Calculated properties

compound	case	theory	remark	frozen-atom removal energy (to take neutral Br far away with every atom frozen) [eV]
hydroxylated monoclinic HfO2(-111), with 2.3 terminal OH and 2.3 bridging OH per nm², then modified (OH replaced by Br: 3.1 per nm²)	recoil ejection of Br from the surface, kick along the outward normal to the Br atom, which has 2 Br-Hf bonds to the surface and lies 0.29 Å below the highest atom, 1.31 nm² cell at 0 K	HSE06 on r2SCAN geometries	not checked against measurements	4.96